Calculated properties

1. SrPbSe2 (strontium lead selenide) (R-3m, No. 166): LDA Debye temperature from elastic wave velocities 230.6 K